DFT results

the gas-phase dissociation SiF(OH) → Si(OH) + F was studied in CCSD(T)//ωB97X-D3(BJ) (remark: not checked against measurements), where its bond dissociation energy D_0 equals 6.53 eV.

the gas-phase dissociation MgCl(NMe2) → MgCl + NMe2 was studied in B2GP-PLYP-D3(BJ)//ωB97X-D3(BJ) (remark: not checked against measurements), where its bond dissociation energy D_0 equals 2.82 eV.